Simulation summary

Crystal & Space group & Theory & Calculated energy gap [eV] \\
\hline
Zr3TaC2 & Pm & HSE06 & 0.0 \\
La2RhPdB2N2 & C222 & r2SCAN+D3(BJ)-ATM & 0.0 \\